Simulation summary

When V_O with added F near the a-HfO$_{2}$/a-Al$_{2}$O$_{3}$ interface (0.9 Å from interface 1 on the amorphous HfO$_{2}$ side) is calculated with HISS (remark: one site in one model; shallow levels aren't counted), the stable charge across the gap of amorphous HfO2 is 1 e.